Task: estimate the CHGNet 0.3.0 (machine-learned potential) result for spinel Rh2CuSe4 (-0.5% biaxial strain in the (110) plane).
Answer: E_strained − E_unstrained 0.130 meV atom⁻¹ and mean biaxial stress (tension positive) -0.213 GPa

Q: What does EAM (force field) give for Pt2NiCu9 intermetallic (P4/mmm, no. 123) (+3.6% shear strain between [001] and [100])?
A: The E_strained − E_unstrained is 4.170 meV atom⁻¹ and the shearing stress is 3.177 GPa.

Q: What does DFT-PBE give for Mg2ZnO3 (P-3m1) (-2.4% uniaxial strain along [0001])?
A: The E_strained − E_unstrained is 5.127 meV atom⁻¹ and the σ (uniaxial, tension positive) is -6.761 GPa.

Q: What does Stillinger-Weber (force field) give for ordered ZnS0.5Se0.5 (P3m1, no. 156) (+4.5% uniaxial strain along [11-20])?
A: The E_strained − E_unstrained is 11.32 meV atom⁻¹ and the σ (uniaxial, tension positive) is 3.922 GPa.

Task: estimate the DFT-PBEsol result for a 2D slab of ordered W0.5Mo0.5Se1.5Te0.5 (+1.5% uniaxial strain along a shortest lattice vector, other dimensions held).
Answer: E_strained − E_unstrained 2.315 meV atom⁻¹ and uniaxial stress (tension positive) 1.646 N/m

Q: What does MACE-MPA-0 (machine-learned potential) give for Li2Mg4CoAu intermetallic (R-3m, no. 166) (+2.4% uniaxial strain along [0001], other dimensions held)?
A: The E_strained − E_unstrained is 2.801 meV atom⁻¹ and the σ (uniaxial, tension positive) is 2.127 GPa.

Q: What does DFT-PBE give for ScBN2 (Cm, no. 8) (+2% biaxial strain in the (001) plane)?
A: The E_strained − E_unstrained is 6.083 meV atom⁻¹ and the mean biaxial stress (tension positive) is 4.969 GPa.

Task: estimate the PET-MAD-S 1.6 (machine-learned potential) result for Cu3CoNi2P3 (copper cobalt nickel phosphide) (Amm2, no. 38) (-1.5% biaxial strain in the (010) plane, other dimensions held).
Answer: E_strained − E_unstrained 5.796 meV atom⁻¹ and mean biaxial stress (tension positive) -5.635 GPa

Task: estimate the MACE-MPA-0 (machine-learned potential) result for Ni3Mn3SbP2 (P-6, no. 174) (+1.2% biaxial strain in the (0001) plane).
Answer: E_strained − E_unstrained 1.665 meV atom⁻¹ and mean biaxial stress (tension positive) 1.650 GPa

Q: What does PET-OMat-S (machine-learned potential) give for ordered Sn1.5GeSi0.5N4 (C2/m, no. 12) (+2% uniaxial strain along [001])?
A: The E_strained − E_unstrained is 4.477 meV atom⁻¹ and the σ (uniaxial, tension positive) is 6.213 GPa.

Q: What does CHGNet 0.3.0 (machine-learned potential) give for Co3Ni3PdZn intermetallic (P4mm, no. 99) (-1.5% biaxial strain in the (110) plane, other dimensions held)?
A: The E_strained − E_unstrained is 5.633 meV atom⁻¹ and the mean biaxial stress (tension positive) is -5.192 GPa.

Task: estimate the DFT-r2SCAN result for MgGeN2 (P3m1) (+3% uniaxial strain along [0001], other dimensions held).
Answer: E_strained − E_unstrained 9.124 meV atom⁻¹ and σ (uniaxial, tension positive) 8.154 GPa

Q: What does GFN1-xTB (tight binding) give for Ga3AlN4 (Pm) (-2.25% biaxial strain in the (001) plane)?
A: The E_strained − E_unstrained is 8.305 meV atom⁻¹ and the mean biaxial stress (tension positive) is -4.737 GPa.

Task: estimate the PET-OMat-S+D3(BJ) (machine-learned potential) result for ordered Sc0.6Ga0.4N (I4/mmm, no. 139) (-2.4% biaxial strain in the (001) plane).
Answer: E_strained − E_unstrained 16.53 meV atom⁻¹ and mean biaxial stress (tension positive) -11.02 GPa

Task: estimate the DFT-PBEsol result for LiCu3Al4O8 (lithium copper aluminum oxide) (C2, no. 5) (-0.5% biaxial strain in the (010) plane).
Answer: E_strained − E_unstrained 0.412 meV atom⁻¹ and mean biaxial stress (tension positive) -1.005 GPa

Task: estimate the DFT-PBEsol result for Pb6SnS7 (lead tin sulfide) (R-3, no. 148) (-2% uniaxial strain along [11-20]).
Answer: E_strained − E_unstrained 1.420 meV atom⁻¹ and σ (uniaxial, tension positive) -1.033 GPa